Calculated properties

Er1 Ge1 Se3 (space group R-3)
functional: HSE06+D3
remark: 4f levels left out
calculated minimum direct energy gap: 1.98 eV
calculated band gap with SOC: 1.83 eV

AlV2O6(OH) (space group Cmmm)
functional: DFT-r2SCAN
calculated minimum direct energy gap: 3.08 eV

SnGe6Si (space group I-42m)
functional: HSEsol
calculated minimum direct energy gap: 0.73 eV
calculated band gap with SOC: 0.42 eV
calculated density: 5.20 g/cc
decomposition energy (negative if stable): 28 meV/atom

Cu1 Rb1 S4 (space group C2/c)
functional: DFT-HSE06
calculated minimum direct energy gap: 2.28 eV
calculated band gap with SOC: 2.22 eV